CuSiSO₂ [Pmc2₁, no. 26] was studied in LDA (remark: doubtful: it includes the strain energy of another functional's geometry), where its formation energy per atom equals -1.49 eV atom⁻¹. Within SevenNet-l3i5 (machine-learned potential), Ba2ZrTiO6 [Fm-3m] is found to have a formation energy per atom of -3.16 eV atom⁻¹. Within HSE06, NaGeN [P6₃mc, no. 186] (remark: doubtful: it includes the strain energy of another functional's geometry) is found to have a formation energy per atom of -0.16 eV atom⁻¹. TiSiC2 [R3m] was studied in RPA@r2SCAN, where its formation energy per atom equals -0.10 eV atom⁻¹. Within r2SCAN, Nb₂MoPd [P4/mmm, no. 123] is found to have a formation energy per atom of -0.16 eV atom⁻¹. Within PBEsol, ordered In₀.₂₅Ga₀.₇₅As [R3m, no. 160] is found to have a formation energy per atom of -0.26 eV atom⁻¹. Na₃AuSe₂ [R3̄c, no. 167] was studied in WC, where its formation energy per atom equals -0.87 eV atom⁻¹. Within r2SCAN, AuAgCl6 [P312] is found to have a formation energy per atom of -0.33 eV atom⁻¹.